Calculated properties

Task: estimate the r²SCAN result for tetragonal TiPt₉In₂ (P4/mmm).
Answer: absorption cross section per particle volume (C_abs/V) for a small sphere immersed in water, 400 to 700 nm 9.8 μm²/μm³ and absorption cross section per particle volume (C_abs/V) for a small sphere immersed in water, 700 to 1350 nm 2.8 μm²/μm³